DFT results

(11-20)-oriented ScTlS₂ surface (space group P6₃/mmc), film thickness 5.7 Å by PBE => surface energy 0.55 J m⁻²
CuFe (space group R-3m), (11-20) surface, 6.2 Å film by PBEsol => surface energy 2.29 J m⁻²
(100)-oriented ordered Ta₀.₅Nb₀.₅Ru surface (space group P2/m), film thickness 13.5 Å by PET-OMat-S (machine-learned potential) => surface energy 2.16 J m⁻²
(010)-oriented Hf₂W₂N₅ surface (space group C2/m), film thickness 8.5 Å by PBEsol => surface energy 1.47 J m⁻²
ZrTiSi2 (space group Pmn21), (100) surface, 7.5 Å film by PW91 (remark: doubtful: it includes the strain energy of another functional's geometry) => surface energy 1.87 J m⁻²
ZrSnSe4 (space group Imma), (110) surface, 5.4 Å film by RPBE (remark: doubtful: it includes the strain energy of another functional's geometry) => surface energy 0.19 J m⁻²
(11-20)-oriented ZnSiP₂ surface (space group R3m), film thickness 3.8 Å by PBEsol => surface energy 0.58 J m⁻²
(11-20)-oriented WMoC surface (space group P3m1), film thickness 7.6 Å by PBEsol => surface energy 3.52 J m⁻²
(110)-oriented Ni₂ZnGa surface (space group P4/mmm), film thickness 10.1 Å by PBEsol => surface energy 1.52 J m⁻²
(010)-oriented Ta₂VC₃ surface (space group Immm), film thickness 10.9 Å by MACE-MPA-0 (machine-learned potential) => surface energy 1.76 J m⁻²
(110)-oriented LiPdGa₂ surface (space group Fm-3m), film thickness 8.8 Å by MACE-MPA-0 (machine-learned potential) => surface energy 0.66 J m⁻²
Pd3Ag (space group I4/mmm), (100) surface, 3.9 Å film by PBEsol => surface energy 1.69 J m⁻²
(110)-oriented Mn₂ZnAl surface (space group P4/mmm), film thickness 3.9 Å by PBEsol (remark: doubtful: it includes the strain energy of another functional's geometry) => surface energy 2.22 J m⁻²
(110)-oriented vacancy-ordered double perovskite Cs₂PtBr₆ surface, film thickness 15.0 Å by PBEsol => surface energy 0.11 J m⁻²
(010)-oriented MgFeF₄ surface (space group Cmmm), film thickness 3.4 Å by PBEsol => surface energy 0.80 J m⁻²
(100)-oriented SiO₂ surface (space group I4₁/amd), film thickness 5.3 Å by non-SCC DFTB (tight binding) => surface energy 0.83 J m⁻² [experiment: SiO2 (phase not stated): mean surface energy = 0.3 J/m²]
(010)-oriented CaMgF₄ surface (space group Cmmm), film thickness 14.3 Å by PET-MAD-S 1.6 (machine-learned potential) => surface energy 0.59 J m⁻²
(11-20)-oriented NiFe surface (space group R-3m), film thickness 7.5 Å by EAM (force field) => surface energy 1.85 J m⁻²
(010)-oriented TiSnO₄ surface (space group Cmmm), film thickness 10.1 Å by PBE => surface energy 0.73 J m⁻²
(11-20)-oriented CuPt-ordered GaP₀.₅As₀.₅ surface, film thickness 4.0 Å by LDA (remark: doubtful: it includes the strain energy of another functional's geometry) => surface energy 0.83 J m⁻²
(110)-oriented zinc-blende GaSb surface (space group F-43m), film thickness 17.3 Å by PET-OMat-S+D3(BJ) (machine-learned potential) => surface energy 0.67 J m⁻²
(110)-oriented TiTaGe₂Si₂ surface (space group F222), film thickness 6.3 Å by MACE-MPA-0 (machine-learned potential) => surface energy 1.68 J m⁻²
(001)-oriented rutile HfO₂ surface (space group P4₂/mnm), film thickness 9.6 Å by r2SCAN => surface energy 1.95 J m⁻²
(100)-oriented CuS₂ surface (space group Pnnm), film thickness 11.8 Å by PBE => surface energy 0.40 J m⁻²